Computed values

We ran r²SCAN+rVV10 on Ge2Sb2Y5 (Cmce) and found that its V/N is 26.2 Å³/atom.

When Hf2CuN (P63/mmc) is calculated with HSE06 hybrid DFT, the theoretical bandgap energy is 0.00 eV.

We ran HSE06 hybrid DFT on GaLiSe4Zn2 (I-42m) and found that its theoretical bandgap energy is 2.81 eV.

We ran RPBE on Mo8W (I4/mmm) (slab: large) and found that its RPBE adsorption energy of H is -0.62 eV, its DFT-RPBE CO adsorption energy is -1.53 eV and its RPBE ΔΔE_ads (H − CO) is 0.91 eV.

When O18Sr2Ta4Ti3 (P2_1/c) is calculated with r2SCAN meta-GGA, the net magnetic moment μ is 0.00 μ_B/atom.

When a (112) slab of Al8CoIn3Sb12 (P1) is calculated with r²SCAN+rVV10, the surface formation energy is 0.81 J/m2.

When zircon scandium vanadate is calculated with HSE06 hybrid DFT, the minimum vertical separation between the two lowest conduction bands near the CBM (HSE06, up to 5 eV) is 0.88 eV.

When CuIn5S8 (P-42m) is calculated with r2SCAN meta-GGA, the modulus of elasticity in shear is 19 GPa and the E-modulus is 48 GPa.

When Heusler AlCo2Hf is calculated with r2SCAN meta-GGA, the V/N is 13.7 Å³/atom.

When CdNi8Co3(PO4)8 (P1) is calculated with r²SCAN+U, the modulus of elasticity in shear is 53 GPa and the E-modulus is 136 GPa.

When interstitial Zn in CdSb2 (I4122) is calculated with the study of a defect (r²SCAN+rVV10, against HSE06's band edges), the E_form (mid-gap Fermi level, growth conditions favoring the defect) is 0.20 eV and the interstitial E_f at EF = Eg/2 (elemental chemical potential) is 0.03 eV.

When La3O14Ti4Y (R-3m) is calculated with r2SCAN meta-GGA, the theoretical density is 5.53 g cm⁻³, the formation energy with respect to competing phases is 50 meV/atom and the cohesive energy is 6.98 eV/atom.

We ran r2SCAN meta-GGA on Pt3Ge2 (Cmcm) and found that its theoretical density is 14.99 g cm⁻³, its formation energy with respect to competing phases is 10 meV/atom, its cohesive energy is 5.40 eV/atom and its N(EF) is 0.36 per eV per atom.

We ran HSE06+D3 on MnVOF5·4H2O (P1) (remark: the magnetic order is undecided) and found that its net magnetic moment μ is 0.25 μ_B/atom.

We ran HSE06 hybrid DFT on Ag3Hg2In3Te8 (P-4) and found that its theoretical bandgap energy is 0.69 eV.

When a (100) slab of Au5Cd8 (I-43m) is calculated with r2SCAN meta-GGA, the surface formation energy is 0.66 J/m2.